Crystal  Symmetry  Method  ΔE_f [eV atom⁻¹]
cubic cesium tin chloride  Pm-3m  r2SCAN+rVV10, corrected for spin-orbit coupling  -1.69